Calculated properties

crystal  space group  system  method  remark  result
loss of H⁺ and H$_{2}$O from the neutral complex [TeCl(OH)$_{3}$(H$_{2}$O)$_{2}$] to form [TeOCl(OH)$_{2}$(H$_{2}$O)]⁻ in water  -  -  PBE0-D3(BJ)/SMD//B3LYP-D4 with 12 explicit outer waters  the same calculation in ωB97M-V/SMD missed its lab check; the method's mean absolute error on like measurements is 2.2 log units  pKa at 25 °C 4.3
In$_{2}$O$_{3}$ (amorphous)  -  In atom (bonded to 5 O; 3.57 Å from the defect) at interstitial H (charge -1; as a hydroxyl; nearest metals In at 2.5 Å, In at 2.6 Å, In at 2.8 Å, In at 2.9 Å and In at 3.0 Å)  LAK on r2SCAN geometries  such values missed their lab check, which had only other elements; a learned potential made the glass; it may ionize in a larger cell; metals trap two of the electrons, and in HSE06 such forms are almost never as stable as charge +1; includes a lasting rearrangement of the glass  quadrupole coupling C_Q of ¹¹⁵In 273 MHz
OH-terminated m-HfO$_{2}$($\bar{1}$11) (terminal OH: 2.3 nm⁻², bridging OH: 2.3 nm⁻²)  -  surface Hf atom (bonded to 6 O, and to O of the adsorbate; 1.5 Å below the adsorbate-free surface's top heavy atom; one of 2 alike) beside intact adsorbed Ti(OiPr)4, surface coverage 0.57 nm⁻²  HSE06 ΔSCF on r2SCAN+rVV10 geometries  its lab check passed, but had no case like this; less sure for a transition metal in a compound  core-level Hf 4f7/2 binding-energy shift (relative to the substrate's own line) -0.01 eV
pristine (0001) facet of β-phase Si$_{3}$N$_{4}$  -  C atom (bonded to 3 H and Si; C-Si 1.85 Å; one of 5 alike) of intact adsorbed SiMe3(NHSiMe3), surface coverage 0.67 nm⁻²  PBEsol ΔSCF on r2SCAN+rVV10 geometries  not checked against measurements; the surface is metastable, as it has a lower form; at best metastable, as a reacted form is lower  core-level C 1s binding-energy shift (relative to C bonded to 3 H and Si in gaseous SiMe3(NHSiMe3)) 0.63 eV
AlAs  -  Si–Te defect pair (Si$_{Al}$–Te$_{As}$), charge 0, C3v symmetry, local vibrational mode: the highest of 3, 2-fold degenerate, in a phonon gap  r²SCAN  its lab check passed, but had no case like this  harmonic wavenumber 320 cm-1; harmonic wavenumber (64-site cell, one k-point) 324 cm-1; harmonic wavenumber (³⁰Si in place of ²⁸Si at the defect's Si) 317 cm-1
amorphous In-Ga-Zn oxide (In:Ga:Zn = 1:3:2)  -  O atom (bonded to 2 Ga and 2 Zn; 3.56 Å from the defect) at interstitial H (charge -1; as a hydroxyl; nearest metals Zn at 2.7 Å, Ga at 2.7 Å, Ga at 2.9 Å, In at 2.9 Å and Ga at 3.2 Å)  r²SCAN  not checked against measurements; a learned potential made the glass; metals trap two of the electrons, and in HSE06 such forms are almost never as stable as charge +1; without the cell's charged background, about 0.2 eV higher per unit of positive charge; with the core hole its sign may differ  initial-state O 1s binding-energy shift (relative to its element's mean in the defect-free film) 0.99 eV; initial-state O 1s binding-energy shift (relative to the same atom without the defect) 0.06 eV
2H-MoSe$_{2}$  -  Pd substituting for Mo  r2SCAN+rVV10  the spin is unsure  unpaired electrons (charge -1) 1; local moment on the Pd atom (charge -1, in its PAW sphere) 0.05 μB
amorphous oxide with a metal composition of In:Ga:Zn = 1:3:6  -  Zn atom (bonded to 4 O and 1 H; to 4 O without the defect; 1.86 Å from the defect) at an O vacancy with one H 3.6 Å away (charge -1; as H on metal; the missing O was bonded to 4 Zn; the metals nearest to the vacant site are Zn at 1.6 Å, In at 1.6 Å, Zn at 1.9 Å, Zn at 3.3 Å and Zn at 3.5 Å)  r²SCAN  not checked against measurements; a learned potential made the glass; metals trap two of the electrons, and in HSE06 such forms are almost never as stable as charge +1; without the cell's charged background, about 0.2 eV higher per unit of positive charge; with the core hole its sign may differ  initial-state Zn 1s binding-energy shift (relative to its element's mean in the defect-free film) 0.08 eV; initial-state Zn 1s binding-energy shift (relative to the same atom without the defect) 0.25 eV
C_O-H complex near the a-SiO$_{2}$/a-InGaZnO$_{4}$ interface  -  depth in a-InGaZnO$_{4}$ = 1.7 Å, relative to interface 1  r²SCAN  one site in one model; includes a wider rearrangement of the stack; an unsure charge correction; not checked against measurements  binding energy (positive if bound) relative to a free H atom (charge +5 before and after) 4.13 eV
HfZrO$_{4}$  Pc, no. 7  F–La defect pair (F$_{O}$–La$_{Zr}$), polar orthorhombic phase, Hf and Zr in alternate (001) planes, charge -1, spin 1/2, on the O site with 1 Hf and 2 Zr at a mean 2.11 Å, about C1 symmetry, nucleus: Zr with 6 O at 2.11 to 2.42 Å and 1 F at 2.17 Å, with the most spin  DD-PBE0 on HSE06 geometries  this charge is never the stable one  net spin on the atom (in its Voronoi cell) 0.462 electrons
phosphosilicate glass (PSG) with P:Si = 1:8 (Si$_{32}$P$_{4}$O$_{74}$ model)  -  reaction P-O + H2S → P-SH + H-O of one molecule with one P-O bond, at the top of the reaction barrier for one typical bond of 1.55 Å, first shell of 4 O around the attacked P and 1 P + 1 Si around the departing O, whose bond angle is 152°  r2SCAN+rVV10  the glass is a bond-switching model; other bonds change too; the highest of 2 saddles; a higher saddle may lie on the way  Bader charge of the attacked P 3.37 e; Bader charge of the leaving O -1.52 e; Bader charge of the molecule's S -0.34 e; Bader charge of the transferred H 0.68 e
thermal ALD of TiSi$_{2}$ on Si-terminated C49-TiSi$_{2}$(021) (axes a < c < b) using Ti(CH$_{3}$CH(CH$_{3}$)O)4 and SiH$_{3}$N(CH$_{3}$)$_{2}$ dosed in that order  -  doses: 10 Pa for 2 s then 100 Pa for 10 s, with 5 s purges  a mean-field microkinetic model on r2SCAN+rVV10//rev-vdW-DF2 (worse than guessing on published processes)  this model missed its lab check; growth from the precursor alone may be false; the model has no sink for the precursor's carbon, so any that stays limits growth; no growth of TiSi2, with solid SiC favoured; that may be false, as this functional puts deposition too far uphill; the precursor alone deposits more if its residues can form a compound  net Si growth per cycle (400 °C) 0.00 atoms/nm²; net Ti growth per cycle (400 °C) 0.00 atoms/nm²
SiC  P6$_{3}$mc, no. 186  B_Si at the Si core of the basal-plane 90° Shockley partial dislocation, 4H polytype, Burgers vector 1/3⟨1-100⟩, line along ⟨11-20⟩, glide plane (0001), core structure: glide set, with the single-period reconstruction, one defect per 12.3 Å of line  dielectric-dependent r2SCAN hybrid on r2SCAN geometries  the same calculation in r2SCAN missed its lab check in Si  binding energy to the dislocation (positive if they attract, Fermi level at mid-gap, charge 0 at the core and -1 in the bulk) 1.24 eV
H diffusion along the (21-31) twin boundary in hcp Ru  -  -  PBEsol  the same calculation in r2SCAN missed its lab check  migration barrier of the interstitial H (along [-12-1-3]) 0.13 eV; migration barrier of the interstitial H (in the plane, perpendicular to [-12-1-3]) 0.72 eV
amorphous phase of Nb$_{2}$O$_{5}$  -  reaction Nb-O + H2 → Nb-H + H-O of one molecule with one Nb-O bond, one representative site, d(Nb–O) = 1.86 Å, ∠Nb–O–Nb = 145°, attacked Nb bound to 6 O, leaving O to 2 Nb  PBE0-D3(BJ) on r2SCAN+rVV10 geometries  a learned potential made the glass; reducing the cations instead may be far more favourable; the attacked bond doesn't fully break  calculated gap of the cell at Γ (at the transition state) 4.79 eV; calculated gap of the cell at Γ (in the product) 4.59 eV
a single Pt adatom on one layer of pseudomorphic Cu on Pt(111)  -  -  r2SCAN+rVV10  the added element's arrangement is assumed  energy in the hcp hollow less that in the fcc hollow 0.129 eV
bare Co(0001)  -  ordered monolayer of the phosphonic acid C12H11O3P (R-PO(OH)2 → RPO3H* + ½ H2, R = biphenyl-4-yl), 4.76 molecules per nm², 2 per cell  rev-vdW-DF2  not checked against measurements; uncertain by about 0.2 μB  change in the ferromagnetic slab's spin moment on coating -0.1 μB per molecule
elementary step AlClI* → AlCl* + I* on D0₂₃-type ZrAl$_{3}$(110) with Al termination  -  -  rev-vdW-DF2  this method missed its lab check  activation barrier from the adsorbed reactant 0.12 eV
2H-MoTe$_{2}$ (P63/mmc) with a substitutional Sb_Te density of 5.4×10²⁰ cm⁻³ (2.08% of the Te sublattice)  -  bulk layered host at its undoped r2SCAN+rVV10 lattice constants, regularly spaced neutral dopants, without spin-orbit effects  TASK on r2SCAN+rVV10 geometries  the same calculation in HSE06 missed its lab check  calculated change in the band gap on doping (between the host-like band edges) -0.057 eV
alpha-cristobalite SiO$_{2}$ (101) surface, single silanol coverage 4.9 /nm²  -  reaction O-Sb(OEt)2* + H2S → O-Sb(OEt)(SH)* + EtOH (co-reactant's ligand exchange; following O-H* + Sb(OEt)3 → O-Sb(OEt)2* + EtOH; the grafted Sb is bonded to one O of the surface), periodic surface cell, 1.63 nm²  ωB97M-V//r2SCAN+rVV10 with a CCSD(T) cluster correction  not checked against measurements  adsorption energy before reaction (negative if bound) -0.41 eV; reaction energy (from the separated reactants to the separated products) 0.11 eV; reaction energy (from the separated reactants to the adsorbed products, before desorption) 0.10 eV; desorption energy of the gaseous product 0.02 eV
4H-SiC with a nitrided SiO$_{2}$ dielectric on its polar faces  -  O atom (bonded to 2 Si at 1.59 to 1.60 Å with an angle of 139°; 4.8 Å from the defect's centre; 3.5 Å into the amorphous SiO2 from the interface at the C face (000-1) of 4H-SiC) at an O vacancy (charge 0; 4.3 Å into the amorphous SiO2 from the interface at the C face (000-1) of 4H-SiC) in a stack  r2SCAN ΔSCF on HSE06 geometries  atoms' shifts narrowly missed their lab check; one small model of the interface  core-level O 1s binding-energy shift (relative to the same atom without the defect) -0.01 eV
diffusion of the pair of substitutional Ag and a vacancy on Si sites along the (114)[1-10] symmetric tilt grain boundary in C11b WSi2  -  -  r²SCAN  not checked against measurements  migration barrier (along [1-10]) 1.90 eV; migration barrier (along [22-1]) 3.66 eV; migration barrier in the easiest direction minus the bulk's 1.07 eV
InAl$_{3}$P$_{4}$  P$\bar{4}$3m, no. 215  Si substituting for Al, ordered alloy, chemical potentials referenced to the elemental phases  rev-vdW-DF2 with HSE06 band edges  not checked against measurements  formation energy with Fermi level in mid gap 1.16 eV; most stable charge with Fermi level in mid gap 1 e
Zr-for-Nb substitution in amorphous Ni$_{60}$Nb$_{40}$  -  averaged over sites  RPBE on r2SCAN geometries  not checked against measurements; a learned potential made the glass; only 2 sites gave a value; sites were chosen for an easy hop of the host's atom  binding energy to a neighbouring Nb vacancy (positive if they attract) 0.15 eV; barrier to hop into a neighbouring Nb vacancy 0.41 eV